Calculated properties

In2Te2S (Cc) / HSE06 / theoretical band gap: 0.99 eV
trigonal AlBiTeO6 (#149) / HSE06 / theoretical band gap: 3.88 eV
triclinic VCd7Hg8Te8S8 (#1) / HSE06 / theoretical band gap: 0.32 eV
In3AlAs4 (P-43m) / HSE06 / theoretical band gap: 1.04 eV